DFT results

* CaCoGa₄ (Cmcm, no. 63), Ge at the Ga position (GeGa) (4-fold site), 6.25% Ge: HSE06 DOS within ~0.4 eV of EF 0.346 states/eV per atom
* tellurium disulfide (TeS₂) (C2, no. 5), isolated sheet, 1 layer: r2SCAN+D4 calculated smallest valence-to-conduction band gap at the same k-point 2.474 eV
* Ta (Im-3m), (001) surface, 14.8 Å film: WC (remark: doubtful: it includes the strain energy of another functional's geometry) surface formation energy 2.7 J m-2; vs experimental value: Ta (bcc, Im-3m): mean surface energy 2.8 J/m²
* YLuCl₂Br₄ (C2, no. 5): optB88-vdW formation energy per atom -2.5 eV/atom
* In2S2Te (I41md), P substituting for S, 1 in 12: r2SCAN substitutional energy 2.3 eV
* AuBi(110) surface (Fm3̄m, no. 225), 6.2 Å film: r2SCAN+SOC surface formation energy 0.5 J m-2
* PdPt₅B₄ (C2, no. 5): r2SCAN average volume per atom 12 Å^3/atom
* Cu₂PSe₄ (I4̄2m, no. 121), Te at the Se position (TeSe), 1 in 20: HSE06 (remark: doubtful: it includes the strain energy of another functional's geometry) substitutional energy 0.2 eV